Simulation summary

1. bare Mo(110) vs. methylated a-SiO₂ as a SiOCH model (2.8 nm⁻² Si-CH₃, 1.4 nm⁻² OH), initial uptake of bis(ethylcyclopentadienyl)ruthenium after the inhibitor acetylacetone (enol) (100 Pa; a full layer wherever it stays), precursor at 10 Pa: transition-state theory on r2SCAN+rVV10 (no better than guessing on published processes) (remark: this method missed its lab check on sticking probabilities; first steps on ideal surfaces, not a film's selectivity; one patch of a glass that a learned potential made; the limits are for a further step that takes 1 s or no time; the slab may have a lower form; this approach missed its lab check on selectivity; uptake on Mo(110) may be too high; uptake on SiOCH may be too high) lower limit of log10 of the uptake rate on Mo(110) over that on SiOCH (150 °C) -7.5, upper limit of log10 of the uptake rate on Mo(110) over that on SiOCH (150 °C) -3.5
2. aniline adsorbed on amorphous SiO2 with 4.1 Si-CH3 per nm², coverage 0.69 per nm², intact: rev-vdW-DF2//r2SCAN+rVV10 (remark: not checked against measurements; one small patch, and a learned potential made the glass) adsorption energy (negative if bound) -0.76 eV
3. CHCN(a) → CH(a) + CN(a) at the Si-terminated CoSi₂(111) surface: harmonic transition-state theory on r2SCAN+rVV10//rev-vdW-DF2 (remark: the same calculation in rev-vdW-DF2 missed its lab check on barriers) log10 of the forward rate constant in s⁻¹ (200 °C) -2.5, log10 of the forward rate constant in s⁻¹ (300 °C) 0.2, log10 of the forward rate constant in s⁻¹ (400 °C) 2.1, log10 of the backward rate constant in s⁻¹ (300 °C, per site at unit coverages) 7.2
4. glassy In₂O₃, In atom (bonded to 6 O at 2.09 to 2.54 Å), defect-free, quenched sample 2: HSE06 on r2SCAN geometries (remark: such values missed their lab check, which had only other elements; a learned potential made the glass) quadrupole coupling C_Q of ¹¹⁵In 196 MHz